Relaxed structures from a DFT study of N on Si's site at the Si core of the basal 90° Shockley partial in SiC (P63mc)

They can include metastable forms and reference structures, such as a clean host or a free molecule. Learned potentials proposed many of the starting structures, and made any amorphous part.

The defect in the dipole's cell (C448NSi447, charge +2, net moment 1 μB), relaxed in r2SCAN:
896
Lattice="19.5527 -20.1928 -1.5565 17.7566 20.1928 1.5522 0 0 12.3107" pbc="T T T"
Si 8.972 -2.386 -0.184
C 8.888 -5.505 -0.061
C 17.572 -17.963 -0.01
Si 19.368 -17.341 -0.007
C 19.453 -15.448 -0.008
Si 15.947 -14.787 -0.006
Si 21.244 -14.824 -0.01
C 15.972 -12.9 -0.008
C 21.283 -12.921 -0.013
Si 14.212 -12.265 -0.007
Si 19.514 -12.286 -0.011
Si 24.853 -12.313 -0.021
C 14.206 -10.396 -0.009
C 19.521 -10.394 -0.011
C 24.865 -10.399 -0.017
Si 12.431 -9.783 -0.01
Si 17.744 -9.763 -0.01
Si 23.085 -9.757 -0.014
Si 28.433 -9.764 -0.021
C 12.411 -7.913 -0.016
C 17.721 -7.871 -0.01
C 23.079 -7.842 -0.012
C 28.44 -7.83 -0.019
Si 8.881 -7.352 -0.032
Si 14.171 -7.279 -0.01
Si 19.49 -7.242 -0.01
Si 24.861 -7.199 -0.014
Si 30.232 -7.209 -0.023
C 14.131 -5.403 -0.007
C 19.437 -5.35 -0.009
C 24.837 -5.276 -0.013
C 30.254 -5.286 -0.028
Si 10.643 -4.886 -0.017
Si 5.405 -4.813 -0.02
Si 15.875 -4.747 -0.006
Si 21.2 -4.711 -0.012
Si 32.073 -4.687 -0.016
Si 26.624 -4.601 -0.001
C 10.652 -3.056 -0.007
C 5.484 -2.927 -0.017
C 15.778 -2.855 0.002
C 21.09 -2.813 -0.015
C 32.144 -2.773 -0.018
C 26.584 -2.615 0.03
Si 13.99 -2.253 0.004
Si 3.783 -2.239 0.012
Si 19.267 -2.201 -0.007
Si 24.659 -2.12 -0.006
Si 30.362 -2.109 -0.035
C 13.792 -0.365 0.029
C 19.067 -0.314 -0.003
C 35.982 -0.3 -0.007
C 4.046 -0.347 0.073
Si 5.928 0.242 0.124
Si 11.994 0.229 0.073
Si 27.204 0.586 0.42
Si 9.405 0.204 1.203
C 8.068 -3.028 1.364
Si 25.07 0.537 1.417
C 8.969 2.095 1.413
C 20.223 -17.98 1.536
Si 22.036 -17.363 1.538
C 22.117 -15.467 1.53
C 16.807 -15.429 1.531
Si 23.919 -14.853 1.522
Si 18.588 -14.805 1.53
C 13.329 -12.874 1.532
C 18.624 -12.91 1.528
C 23.953 -12.94 1.52
Si 16.861 -12.275 1.529
Si 22.179 -12.297 1.525
C 11.55 -10.405 1.531
C 16.861 -10.394 1.529
C 22.191 -10.394 1.525
C 27.539 -10.409 1.517
Si 9.772 -9.806 1.529
Si 15.087 -9.77 1.53
Si 20.409 -9.762 1.528
Si 25.76 -9.759 1.521
C 9.763 -7.944 1.515
C 15.064 -7.889 1.528
C 20.392 -7.861 1.528
C 25.761 -7.831 1.523
Si 11.529 -7.322 1.529
Si 16.825 -7.254 1.53
Si 22.167 -7.229 1.527
Si 27.546 -7.19 1.52
C 6.254 -5.457 1.518
C 11.508 -5.463 1.531
C 16.774 -5.369 1.532
C 22.121 -5.33 1.526
C 27.551 -5.257 1.521
Si 8.027 -4.877 1.459
Si 13.241 -4.785 1.531
Si 18.527 -4.726 1.531
Si 23.892 -4.68 1.522
Si 29.379 -4.657 1.523
C 2.878 -2.871 1.542
C 13.169 -2.895 1.543
C 18.419 -2.831 1.535
C 23.785 -2.779 1.517
C 29.444 -2.753 1.524
Si 6.368 -2.359 1.528
Si 11.395 -2.31 1.528
Si 16.613 -2.216 1.543
Si 21.944 -2.181 1.524
Si 33.102 -2.172 1.526
C 21.715 -0.294 1.518
C 33.32 -0.275 1.501
Si 19.906 0.328 1.535
Si 35.142 0.341 1.526
Si 29.936 0.414 1.53
C 19.737 2.219 1.542
Si 5.179 2.795 1.545
Si 10.755 2.757 1.516
Si 16.162 2.822 1.548
Si 21.474 2.867 1.541
C 5.247 4.696 1.535
C 10.691 4.66 1.531
C 16.076 4.712 1.544
C 21.406 4.747 1.548
Si 7.056 5.306 1.508
Si 12.472 5.315 1.539
Si 17.844 5.355 1.545
C 7.077 7.229 1.524
C 12.446 7.227 1.54
C 17.804 7.25 1.545
C 28.43 7.332 1.549
Si 10.655 7.853 1.536
Si 16.015 7.871 1.544
Si 21.344 7.889 1.548
C 10.658 9.774 1.538
C 16.008 9.766 1.543
C 21.33 9.764 1.545
C 26.644 9.778 1.542
Si 14.229 10.404 1.541
Si 19.558 10.397 1.545
Si 24.866 10.385 1.543
C 24.864 12.249 1.537
C 14.247 12.314 1.542
C 19.57 12.287 1.545
Si 16.037 12.932 1.544
Si 21.345 12.899 1.543
C 16.086 14.829 1.547
C 21.385 14.78 1.544
Si 17.885 15.451 1.549
Si 27.658 -2.097 1.578
C 11.157 -0.421 1.594
C 1.328 -0.316 1.552
C 16.407 -0.33 1.562
Si 3.143 0.302 1.569
Si 14.577 0.286 1.585
C 3.346 2.193 1.552
C 14.391 2.178 1.552
C 30.095 2.3 1.567
C 24.926 2.384 1.557
Si 31.871 2.908 1.552
Si 26.666 3.024 1.624
C 31.926 4.788 1.55
C 26.669 4.864 1.586
Si 23.149 5.41 1.556
Si 28.433 5.477 1.558
C 23.125 7.282 1.551
Si 26.654 7.924 1.553
C 17.989 17.349 1.555
Si 16.24 17.996 1.551
C 28.175 -0.237 1.728
C 6.74 -0.524 1.76
C 8.274 -0.527 2.472
Si 8.805 -2.357 2.907
Si 8.881 -7.339 3.049
C 8.877 -5.48 3.022
C 26.562 -2.705 3.032
Si 24.678 -2.133 3.029
C 24.388 -0.243 2.988
C 30.787 -0.239 3.036
Si 22.551 0.36 3.041
Si 7.941 2.718 2.972
C 7.954 4.641 3.026
C 17.566 -17.962 3.072
Si 19.364 -17.339 3.073
C 19.45 -15.447 3.07
Si 15.957 -14.773 3.07
Si 21.241 -14.823 3.067
C 15.979 -12.892 3.07
C 21.282 -12.921 3.064
Si 14.214 -12.267 3.071
Si 19.513 -12.287 3.067
Si 24.855 -12.315 3.056
C 14.208 -10.399 3.07
C 19.52 -10.395 3.067
C 24.866 -10.401 3.06
Si 12.434 -9.79 3.069
Si 17.743 -9.764 3.068
Si 23.084 -9.761 3.064
Si 28.432 -9.764 3.058
C 12.418 -7.924 3.063
C 17.721 -7.872 3.069
C 23.075 -7.847 3.065
C 28.439 -7.83 3.061
Si 14.173 -7.28 3.066
Si 19.489 -7.242 3.068
Si 24.855 -7.208 3.062
Si 30.231 -7.208 3.068
C 14.134 -5.404 3.066
C 19.438 -5.351 3.069
C 24.828 -5.293 3.059
C 30.255 -5.285 3.075
Si 5.405 -4.818 3.067
Si 10.616 -4.83 3.051
Si 15.874 -4.745 3.071
Si 21.201 -4.711 3.066
Si 32.08 -4.696 3.07
Si 26.615 -4.638 3.05
C 5.489 -2.941 3.075
C 10.573 -2.936 3.058
C 15.774 -2.852 3.079
C 21.092 -2.813 3.068
C 32.165 -2.795 3.077
Si 3.777 -2.248 3.082
Si 13.981 -2.247 3.087
Si 19.271 -2.201 3.074
Si 30.399 -2.115 3.068
C 3.962 -0.35 3.112
C 13.707 -0.365 3.141
C 19.078 -0.314 3.079
C 35.977 -0.299 3.078
Si 5.76 0.239 3.148
Si 0.491 0.322 3.095
Si 17.262 0.312 3.09
Si 32.55 0.371 3.065
C 6.065 2.13 3.068
C 11.667 2.12 3.087
C 17.085 2.204 3.085
C 22.364 2.244 3.083
C 32.712 2.261 3.082
C 27.543 2.39 3.145
Si 13.458 2.783 3.091
Si 18.836 2.843 3.083
Si 24.07 2.937 3.1
Si 34.49 2.877 3.081
Si 29.295 3.02 3.095
C 13.382 4.681 3.081
C 18.753 4.728 3.085
C 24.039 4.8 3.105
C 29.307 4.862 3.088
Si 9.76 5.278 3.064
Si 15.161 5.335 3.083
Si 20.508 5.373 3.088
Si 25.782 5.463 3.114
Si 31.08 5.451 3.087
C 9.759 7.208 3.073
C 15.126 7.239 3.082
C 20.471 7.259 3.087
C 25.773 7.318 3.098
Si 7.978 7.86 3.067
Si 13.335 7.86 3.081
Si 18.687 7.878 3.084
Si 23.996 7.907 3.092
Si 29.316 7.931 3.087
C 13.333 9.769 3.081
C 18.674 9.764 3.083
C 23.983 9.769 3.084
Si 11.553 10.418 3.078
Si 16.898 10.4 3.082
Si 22.21 10.391 3.084
C 11.565 12.345 3.079
C 16.916 12.299 3.083
C 22.215 12.269 3.082
Si 18.697 12.919 3.084
Si 23.988 12.869 3.076
Si 13.363 12.952 3.08
C 18.747 14.809 3.087
C 13.402 14.857 3.081
Si 20.534 15.427 3.086
Si 15.214 15.469 3.086
C 15.311 17.371 3.088
Si 18.9 17.98 3.095
Si 11.823 0.22 3.189
Si 27.858 0.58 3.37
Si 8.337 0.213 4.294
C 8.054 -3.007 4.497
Si 29.973 0.559 4.513
C 8.796 2.081 4.503
C 20.22 -17.978 4.612
Si 22.033 -17.36 4.613
C 22.116 -15.465 4.605
C 16.802 -15.431 4.61
Si 23.918 -14.852 4.597
Si 18.585 -14.807 4.61
C 13.327 -12.882 4.61
C 18.623 -12.912 4.607
C 23.952 -12.94 4.596
Si 16.86 -12.276 4.609
Si 22.178 -12.298 4.602
C 11.55 -10.411 4.609
C 16.86 -10.395 4.609
C 22.19 -10.396 4.603
C 27.539 -10.41 4.595
Si 9.774 -9.807 4.604
Si 15.086 -9.77 4.608
Si 20.409 -9.762 4.605
Si 25.759 -9.76 4.599
C 9.765 -7.947 4.587
C 15.063 -7.888 4.607
C 20.393 -7.86 4.606
C 25.758 -7.834 4.601
Si 11.528 -7.32 4.593
Si 16.825 -7.254 4.608
Si 22.168 -7.229 4.604
Si 27.541 -7.19 4.6
C 6.254 -5.464 4.599
C 11.507 -5.457 4.584
C 16.774 -5.369 4.609
C 22.126 -5.327 4.604
C 27.529 -5.254 4.603
Si 8.018 -4.868 4.558
Si 13.247 -4.796 4.605
Si 18.527 -4.727 4.609
Si 23.901 -4.681 4.599
Si 29.331 -4.614 4.599
C 2.881 -2.865 4.623
C 13.183 -2.917 4.614
C 18.419 -2.833 4.612
C 23.815 -2.768 4.592
C 29.319 -2.626 4.594
Si 11.414 -2.364 4.628
Si 6.372 -2.3 4.61
Si 16.615 -2.218 4.618
Si 21.96 -2.184 4.603
Si 33.112 -2.172 4.611
Si 27.374 -2.111 4.617
C 1.341 -0.317 4.645
C 16.419 -0.331 4.625
C 21.75 -0.296 4.6
C 26.826 -0.271 4.609
C 33.334 -0.276 4.62
Si 14.602 0.287 4.642
Si 19.916 0.329 4.615
Si 35.144 0.341 4.624
Si 25.106 0.4 4.559
C 3.361 2.188 4.637
C 14.407 2.181 4.625
C 19.742 2.218 4.625
C 24.975 2.285 4.621
C 30.152 2.403 4.619
Si 10.685 2.684 4.599
Si 5.199 2.78 4.629
Si 16.169 2.825 4.623
Si 21.478 2.865 4.624
Si 26.674 3.003 4.649
Si 31.906 2.95 4.619
C 10.657 4.619 4.61
C 5.254 4.686 4.616
C 16.08 4.713 4.621
C 21.409 4.745 4.63
C 31.945 4.817 4.623
Si 7.063 5.292 4.587
Si 12.455 5.295 4.616
Si 17.846 5.357 4.623
Si 23.153 5.409 4.639
Si 28.436 5.465 4.633
C 7.08 7.221 4.602
C 12.438 7.216 4.617
C 17.804 7.25 4.623
C 23.126 7.279 4.634
C 28.431 7.322 4.627
Si 10.653 7.853 4.613
Si 16.016 7.871 4.621
Si 21.345 7.888 4.628
Si 26.656 7.913 4.638
C 10.658 9.774 4.615
C 16.008 9.767 4.621
C 21.331 9.762 4.623
C 26.643 9.769 4.624
Si 14.229 10.406 4.619
Si 19.558 10.396 4.623
Si 24.869 10.384 4.622
C 14.247 12.315 4.62
C 19.569 12.286 4.623
C 24.866 12.252 4.615
Si 16.037 12.932 4.622
Si 21.345 12.897 4.622
C 16.087 14.828 4.624
C 21.384 14.778 4.623
Si 17.885 15.452 4.627
C 17.99 17.351 4.633
Si 16.24 17.996 4.631
C 6.589 -0.404 4.689
Si 3.17 0.297 4.669
C 26.672 4.842 4.65
C 11.027 -0.534 4.837
C 9.483 -0.555 5.513
Si 8.972 -2.386 5.971
C 17.563 -17.964 6.148
C 19.45 -15.449 6.148
Si 15.941 -14.79 6.148
Si 21.242 -14.825 6.146
C 15.97 -12.903 6.147
C 21.282 -12.922 6.143
Si 14.209 -12.269 6.149
Si 19.513 -12.288 6.145
Si 24.853 -12.314 6.134
C 14.206 -10.399 6.147
C 19.521 -10.395 6.145
C 24.865 -10.4 6.138
Si 12.431 -9.786 6.146
Si 17.744 -9.764 6.146
Si 23.083 -9.762 6.141
Si 28.432 -9.765 6.135
C 12.412 -7.915 6.139
C 17.721 -7.871 6.146
C 23.073 -7.85 6.143
C 28.438 -7.83 6.138
Si 8.882 -7.352 6.123
Si 14.171 -7.279 6.145
Si 19.49 -7.243 6.146
Si 24.853 -7.212 6.141
Si 30.229 -7.206 6.134
C 8.888 -5.505 6.094
C 14.13 -5.404 6.148
C 19.438 -5.351 6.147
C 24.823 -5.299 6.143
C 30.248 -5.28 6.129
Si 10.643 -4.886 6.138
Si 5.405 -4.813 6.136
Si 15.875 -4.747 6.149
Si 21.202 -4.712 6.144
Si 32.07 -4.685 6.139
C 10.651 -3.056 6.148
C 5.484 -2.927 6.138
C 21.095 -2.813 6.143
C 32.137 -2.774 6.136
Si 30.35 -2.101 6.129
C 24.374 -0.264 6.141
C 30.611 -0.2 6.123
Si 32.476 0.381 6.143
Si 27.507 0.538 6.076
C 11.694 2.121 6.143
Si 7.953 2.721 6.091
C 7.958 4.644 6.125
Si 9.76 5.281 6.144
Si 7.978 7.86 6.144
Si 19.363 -17.342 6.151
Si 26.609 -4.647 6.157
C 15.777 -2.856 6.156
C 26.545 -2.724 6.185
Si 13.989 -2.253 6.159
Si 3.783 -2.239 6.168
Si 19.271 -2.202 6.15
Si 24.672 -2.16 6.155
C 13.791 -0.366 6.184
C 4.045 -0.347 6.228
C 19.076 -0.315 6.156
C 35.981 -0.301 6.161
Si 11.993 0.229 6.228
Si 0.483 0.323 6.174
Si 17.251 0.311 6.168
Si 22.537 0.359 6.154
C 6.096 2.139 6.185
C 17.082 2.203 6.165
C 22.384 2.241 6.166
C 32.688 2.263 6.162
C 27.549 2.351 6.166
Si 13.47 2.795 6.154
Si 18.835 2.841 6.163
Si 24.104 2.914 6.156
Si 34.479 2.873 6.164
Si 29.301 2.991 6.159
C 13.387 4.688 6.156
C 18.751 4.726 6.163
C 24.054 4.774 6.178
C 29.302 4.839 6.169
Si 15.164 5.339 6.158
Si 20.507 5.372 6.166
Si 25.807 5.406 6.206
Si 31.076 5.442 6.162
C 9.76 7.21 6.15
C 15.127 7.24 6.159
C 20.469 7.257 6.165
C 25.784 7.278 6.186
Si 13.335 7.86 6.155
Si 18.685 7.878 6.162
Si 24.004 7.893 6.173
Si 29.314 7.923 6.166
C 13.334 9.767 6.156
C 18.674 9.764 6.162
C 23.99 9.758 6.162
Si 11.554 10.414 6.155
Si 16.898 10.4 6.16
Si 22.214 10.386 6.161
C 11.569 12.336 6.158
C 16.915 12.3 6.161
C 22.218 12.265 6.16
Si 13.365 12.95 6.161
Si 18.697 12.919 6.162
Si 23.99 12.865 6.155
C 18.747 14.81 6.165
C 13.407 14.853 6.164
Si 20.534 15.43 6.165
Si 15.217 15.468 6.165
C 15.317 17.368 6.17
Si 18.902 17.98 6.177
Si 5.927 0.242 6.279
Si 9.405 0.204 7.358
C 8.068 -3.028 7.519
C 27.979 -0.283 7.53
Si 8.027 -4.877 7.614
C 8.969 2.095 7.569
C 20.222 -17.98 7.691
Si 22.036 -17.363 7.693
C 22.116 -15.467 7.686
C 16.799 -15.432 7.686
Si 23.919 -14.853 7.677
Si 18.583 -14.807 7.685
C 13.325 -12.885 7.688
C 18.621 -12.912 7.684
C 23.953 -12.941 7.676
Si 16.858 -12.278 7.685
Si 22.179 -12.298 7.681
C 11.55 -10.412 7.684
C 16.86 -10.396 7.684
C 22.191 -10.396 7.681
C 27.539 -10.409 7.674
Si 9.774 -9.807 7.682
Si 15.086 -9.772 7.685
Si 20.409 -9.763 7.683
Si 25.76 -9.76 7.677
C 9.765 -7.945 7.669
C 15.064 -7.891 7.683
C 20.392 -7.862 7.684
C 25.76 -7.834 7.679
Si 11.529 -7.322 7.683
Si 16.825 -7.255 7.685
Si 22.167 -7.231 7.682
Si 27.544 -7.193 7.682
C 6.254 -5.458 7.673
C 11.508 -5.463 7.686
C 16.774 -5.37 7.687
C 22.121 -5.332 7.683
C 27.547 -5.264 7.686
Si 13.241 -4.785 7.686
Si 18.527 -4.728 7.686
Si 23.893 -4.688 7.682
Si 29.368 -4.65 7.68
C 2.879 -2.871 7.698
C 13.168 -2.895 7.698
C 18.418 -2.833 7.689
C 23.791 -2.784 7.685
C 29.416 -2.739 7.681
Si 6.368 -2.359 7.683
Si 11.395 -2.31 7.683
Si 16.612 -2.217 7.697
Si 21.948 -2.189 7.687
Si 33.092 -2.171 7.683
Si 27.606 -2.097 7.667
C 11.157 -0.421 7.749
C 1.331 -0.317 7.71
C 16.403 -0.331 7.714
C 21.731 -0.299 7.69
C 33.302 -0.275 7.683
Si 3.144 0.302 7.725
Si 14.575 0.285 7.739
Si 19.909 0.327 7.696
Si 35.132 0.34 7.694
Si 29.785 0.435 7.69
Si 25.059 0.481 7.667
C 3.347 2.193 7.708
C 14.39 2.178 7.706
C 19.746 2.217 7.7
C 24.987 2.3 7.719
C 30.055 2.31 7.711
Si 5.18 2.795 7.701
Si 10.755 2.757 7.671
Si 16.16 2.822 7.702
Si 21.484 2.866 7.702
Si 31.851 2.904 7.7
C 5.247 4.696 7.691
C 10.69 4.66 7.686
C 16.075 4.712 7.699
C 21.41 4.744 7.705
C 31.917 4.784 7.703
Si 7.056 5.305 7.663
Si 12.472 5.316 7.695
Si 17.842 5.356 7.7
Si 23.156 5.396 7.712
Si 28.439 5.445 7.716
C 7.077 7.229 7.68
C 12.446 7.227 7.695
C 17.802 7.25 7.7
C 23.126 7.27 7.707
C 28.428 7.307 7.706
Si 10.655 7.852 7.691
Si 16.014 7.871 7.699
Si 21.346 7.885 7.703
Si 26.659 7.912 7.712
C 10.657 9.773 7.694
C 16.007 9.766 7.699
C 21.333 9.76 7.7
C 26.647 9.769 7.699
Si 14.228 10.404 7.698
Si 19.559 10.395 7.7
Si 24.87 10.38 7.699
C 24.866 12.246 7.693
C 14.247 12.313 7.699
C 19.571 12.286 7.7
Si 16.037 12.931 7.701
Si 21.347 12.897 7.699
C 16.086 14.828 7.704
C 21.385 14.779 7.699
Si 17.885 15.451 7.705
C 17.989 17.349 7.713
Si 16.241 17.996 7.71
Si 26.75 2.837 7.797
C 26.709 4.734 7.765
C 6.741 -0.524 7.915
C 8.274 -0.527 8.627
Si 8.805 -2.357 9.062
Si 7.942 2.717 9.127
C 17.559 -17.963 9.222
Si 19.36 -17.34 9.226
C 19.448 -15.448 9.224
Si 15.952 -14.778 9.227
Si 21.24 -14.823 9.222
C 15.976 -12.896 9.225
C 21.281 -12.921 9.22
Si 14.212 -12.27 9.227
Si 19.512 -12.287 9.222
Si 24.855 -12.315 9.212
C 14.207 -10.402 9.224
C 19.52 -10.395 9.223
C 24.867 -10.4 9.216
Si 12.433 -9.791 9.222
Si 17.743 -9.765 9.223
Si 23.085 -9.759 9.219
Si 28.432 -9.763 9.215
C 12.418 -7.925 9.217
C 17.72 -7.873 9.224
C 23.078 -7.844 9.22
C 28.438 -7.829 9.221
Si 8.881 -7.339 9.203
Si 14.173 -7.28 9.22
Si 19.489 -7.243 9.223
Si 24.86 -7.204 9.218
Si 30.23 -7.207 9.223
C 8.877 -5.48 9.177
C 14.133 -5.405 9.221
C 19.436 -5.352 9.225
C 24.835 -5.283 9.218
C 30.25 -5.283 9.228
Si 5.406 -4.819 9.222
Si 10.616 -4.83 9.206
Si 15.874 -4.745 9.226
Si 21.199 -4.715 9.223
Si 32.072 -4.688 9.223
Si 26.625 -4.616 9.217
C 5.49 -2.941 9.23
C 10.573 -2.936 9.213
C 15.773 -2.852 9.233
C 21.088 -2.818 9.223
C 32.144 -2.78 9.228
C 26.583 -2.653 9.208
Si 3.778 -2.249 9.237
Si 13.98 -2.247 9.241
Si 19.267 -2.203 9.229
Si 24.691 -2.15 9.206
Si 30.365 -2.111 9.22
C 19.066 -0.317 9.228
C 24.439 -0.262 9.204
C 35.978 -0.3 9.235
C 30.635 -0.218 9.199
Si 17.256 0.311 9.242
Si 22.551 0.36 9.221
Si 32.476 0.376 9.217
C 6.066 2.13 9.224
C 11.667 2.12 9.242
C 17.083 2.204 9.238
C 22.386 2.241 9.239
C 32.682 2.26 9.237
Si 13.457 2.783 9.246
Si 18.834 2.843 9.236
Si 34.474 2.873 9.235
C 7.955 4.641 9.181
C 13.381 4.681 9.236
C 18.751 4.728 9.238
Si 9.76 5.277 9.22
Si 15.16 5.336 9.239
Si 20.506 5.374 9.241
Si 31.076 5.439 9.245
C 9.759 7.208 9.229
C 15.125 7.239 9.238
C 20.469 7.259 9.241
C 25.782 7.284 9.247
Si 7.978 7.86 9.222
Si 13.334 7.861 9.236
Si 18.685 7.879 9.239
Si 24.003 7.895 9.243
Si 29.314 7.921 9.243
C 13.332 9.769 9.236
C 18.674 9.764 9.238
C 23.989 9.76 9.238
Si 11.552 10.418 9.233
Si 16.898 10.4 9.238
Si 22.214 10.387 9.239
C 11.564 12.347 9.234
C 16.916 12.299 9.239
C 22.217 12.266 9.237
Si 18.698 12.918 9.24
Si 23.99 12.867 9.231
Si 13.362 12.955 9.236
C 18.747 14.809 9.242
C 13.399 14.861 9.238
Si 20.534 15.427 9.241
Si 15.212 15.471 9.241
C 15.304 17.373 9.245
C 3.965 -0.351 9.267
C 13.705 -0.365 9.296
Si 5.761 0.239 9.303
Si 11.823 0.22 9.344
Si 0.491 0.322 9.251
Si 24.102 2.919 9.268
Si 29.31 3.002 9.274
C 24.052 4.779 9.252
C 29.298 4.84 9.255
Si 25.804 5.417 9.267
Si 18.901 17.979 9.252
C 27.642 2.157 9.498
N 28.011 0.793 10.114
Si 8.337 0.213 10.45
C 9.765 -7.945 10.741
Si 11.528 -7.32 10.747
C 11.507 -5.457 10.739
Si 8.018 -4.868 10.713
C 8.054 -3.007 10.653
C 21.714 -0.3 10.742
Si 29.852 0.595 10.652
C 8.796 2.081 10.659
Si 7.064 5.292 10.743
C 20.22 -17.978 10.763
Si 22.033 -17.36 10.767
C 22.116 -15.465 10.759
C 16.803 -15.432 10.765
Si 23.918 -14.851 10.752
Si 18.586 -14.807 10.764
C 13.326 -12.882 10.768
C 18.622 -12.912 10.762
C 23.952 -12.939 10.751
Si 16.859 -12.277 10.764
Si 22.179 -12.296 10.757
C 11.551 -10.406 10.762
C 16.86 -10.395 10.763
C 22.191 -10.394 10.759
C 27.538 -10.41 10.75
Si 9.774 -9.806 10.757
Si 15.086 -9.77 10.762
Si 20.41 -9.762 10.761
Si 25.76 -9.758 10.755
C 15.062 -7.888 10.761
C 20.394 -7.86 10.761
C 25.76 -7.829 10.757
Si 16.824 -7.254 10.763
Si 22.17 -7.227 10.76
Si 27.541 -7.183 10.758
C 6.254 -5.463 10.754
C 16.773 -5.369 10.765
C 22.127 -5.327 10.76
C 27.533 -5.238 10.763
Si 13.247 -4.796 10.76
Si 18.526 -4.728 10.764
Si 23.902 -4.677 10.757
Si 29.335 -4.615 10.756
C 2.881 -2.865 10.777
C 13.183 -2.916 10.77
C 18.416 -2.834 10.767
C 23.814 -2.773 10.752
C 29.337 -2.638 10.753
Si 11.414 -2.363 10.783
Si 6.372 -2.3 10.766
Si 16.613 -2.217 10.772
Si 21.953 -2.185 10.757
Si 33.104 -2.17 10.76
Si 27.455 -2.015 10.77
C 6.59 -0.404 10.845
C 1.345 -0.317 10.798
C 16.415 -0.331 10.779
C 33.308 -0.275 10.753
Si 3.171 0.297 10.824
Si 14.6 0.287 10.796
Si 19.899 0.328 10.761
Si 35.132 0.341 10.769
Si 25.196 0.433 10.751
C 3.361 2.187 10.791
C 14.406 2.181 10.779
C 19.738 2.218 10.772
C 24.982 2.301 10.8
C 30.14 2.392 10.801
Si 10.685 2.684 10.755
Si 5.2 2.78 10.784
Si 16.168 2.825 10.777
Si 21.475 2.867 10.776
Si 31.897 2.942 10.786
C 10.657 4.619 10.765
C 5.254 4.686 10.771
C 16.079 4.714 10.776
C 21.406 4.747 10.778
C 26.683 4.822 10.812
C 31.936 4.809 10.784
Si 12.455 5.295 10.772
Si 17.845 5.357 10.777
Si 23.15 5.411 10.783
Si 28.438 5.458 10.801
C 7.08 7.221 10.758
C 12.438 7.216 10.773
C 17.804 7.251 10.778
C 23.124 7.281 10.78
C 28.431 7.317 10.786
Si 10.653 7.853 10.768
Si 16.015 7.871 10.776
Si 21.344 7.889 10.779
Si 26.657 7.913 10.784
C 10.657 9.774 10.77
C 16.007 9.767 10.776
C 21.331 9.763 10.777
C 26.645 9.769 10.773
Si 14.229 10.406 10.774
Si 19.558 10.396 10.777
Si 24.869 10.384 10.775
C 14.247 12.316 10.775
C 19.57 12.286 10.778
C 24.867 12.252 10.769
Si 16.037 12.933 10.777
Si 21.345 12.897 10.776
C 16.086 14.83 10.779
C 21.384 14.778 10.778
Si 17.885 15.452 10.781
C 17.988 17.352 10.788
Si 16.238 17.997 10.785
C 27.096 -0.047 10.869
Si 26.687 2.978 10.895
C 11.027 -0.534 10.993
C 9.483 -0.555 11.669
C 24.303 -0.255 12.236
C 30.57 -0.202 12.216
Si 7.953 2.721 12.246
Si 0.484 0.324 12.323
Si 17.247 0.312 12.322
Si 22.521 0.352 12.277
Si 32.471 0.386 12.273
C 6.096 2.139 12.34
C 11.694 2.121 12.298
C 17.079 2.203 12.318
C 22.364 2.243 12.309
C 32.695 2.263 12.318
Si 13.47 2.795 12.31
Si 18.833 2.842 12.315
Si 24.07 2.942 12.319
Si 34.483 2.873 12.318
C 7.958 4.644 12.281
C 13.387 4.688 12.312
C 18.75 4.727 12.316
C 24.039 4.801 12.32
C 29.302 4.835 12.338
Si 9.76 5.281 12.299
Si 15.164 5.339 12.313
Si 20.506 5.374 12.319
Si 25.788 5.449 12.344
Si 31.073 5.44 12.325
C 9.76 7.21 12.306
C 15.127 7.24 12.314
C 20.47 7.26 12.318
C 25.776 7.308 12.325
Si 7.978 7.86 12.299
Si 13.336 7.86 12.311
Si 18.686 7.879 12.317
Si 23.997 7.904 12.321
Si 29.316 7.93 12.321
C 13.334 9.767 12.311
C 18.673 9.765 12.316
C 23.985 9.766 12.315
Si 11.555 10.414 12.31
Si 16.898 10.4 12.315
Si 22.211 10.39 12.316
C 11.57 12.336 12.311
C 16.915 12.3 12.316
C 22.216 12.268 12.315
Si 18.697 12.919 12.317
Si 23.989 12.866 12.31
Si 13.365 12.952 12.314
C 18.747 14.81 12.319
C 13.405 14.858 12.316
Si 20.534 15.43 12.319
Si 15.215 15.47 12.319
C 15.311 17.372 12.322
Si 18.903 17.98 12.331
C 27.529 2.384 12.437
Si 29.28 2.978 12.358
